DFT results

crystal & space group & system & method & remark & result \\
\hline
Ca$_2$Cu$_3$Sb & R-3m & - & r2SCAN & - & resistivity times mean free path, ρλ (along c) 10.79 10⁻¹⁶ Ω m² \\
BaCaGeBi & Pmmm & on the lattice of BaCaSnBi & HSE06 & - & density of states within about 0.2 eV of the Fermi level 0.410 states/eV per atom; mean Fermi velocity 8.770 10⁵ m/s \\
TaNbCr4C4N2 & Imm2 & - & LDA & - & density of states within about 0.4 eV of the Fermi level 0.384 states/eV per atom \\
Co4AlIn2Ge & Pmmm & +4.5% biaxial strain in the (001) plane & r2SCAN & without LO-TO splitting & top optical phonon 276 cm⁻¹ \\
Sc$_2$AlN$_3$ & Immm & - & HSE06 & - & volume 10.4 Å³ per atom \\
CuSnF$_6$ & P-1 & -3% [010] uniaxial strain & PBEsol & - & lowest optical phonon at the zone centre (negative if imaginary) 100.5 cm⁻¹ \\
ordered AlP$_{0.8}$Sb$_{0.2}$ & I-4 & under biaxial strain of -4.5% in the (001) plane, other dimensions fixed & r2SCAN & - & mean distance to the nearest neighbour 2.328 Å; shortest distance from Sb to its first shell of neighbours 2.553 Å; longest distance from Sb to its first shell of neighbours 2.553 Å \\
Al4P3Sb & I-42m & - & r2SCAN & - & calculated smallest direct gap 1.530 eV \\